First-principles data

N vacancy close to the GaN(0001)/Al2SiO5 interface, in GaN, 0.8 Å from interface 2 (GaN (000-1), N face, against Al2SiO5), 3 Ga + 1 Si neighbours | HISS (remark: one site in one model; includes a wider rearrangement of the stack; the same calculation in HSE06 missed its lab check) | transition level above valence band of GaN (+3/+1) 1.13 eV | transition level above valence band of GaN (+1/-1) 4.00 eV
near-interface O_i at the GaN(0001)/HfO2 interface, 4.4 Å on the HfO2 side of interface 2 (N-face GaN(000-1)/a-HfO2), bonded to 3 Hf + 1 O at charge 0 and to 4 Hf at charge -2 | HISS (remark: one site in one model; a metastable level in HSE06; includes a wider rearrangement of the stack; not converged with the cell's size; the same calculation in HSE06 missed its lab check) | transition level above valence band of GaN (0/-1) 1.57 eV
O_N substitutional defect near the Al2O3/GaN(0001) interface, 0.9 Å deep in GaN, interface 1, Ga-face (0001) GaN/Al2O3 | HSE06 hybrid DFT (remark: one site in one model; one charge is only metastable; this method missed its lab check) | transition level above valence band of GaN (+1/0) 3.69 eV | transition level above valence band of GaN (+1/-1) 3.24 eV
Ga vacancy near the interface between SiO2 and GaN(1-100), 6.3 Å from the interface 1 plane, in GaN, coordinated to 4 N | r2SCAN meta-GGA (remark: one site in one model; a metastable level in HSE06; the defect moves or rebonds away from this site; the same calculation in HSE06 missed its lab check) | transition level above valence band of GaN (+3/+2) 0.38 eV
V_N carrying 2 extra H atoms near the Si3N4 interface with the polar faces of GaN, 6.0 Å deep in GaN, interface 2, N-face (000-1) GaN/Si3N4 | HSE06 hybrid DFT (remark: one site in one model; its depth differs with its charge; this method missed its lab check) | transition level above valence band of GaN (+3/+1) 1.82 eV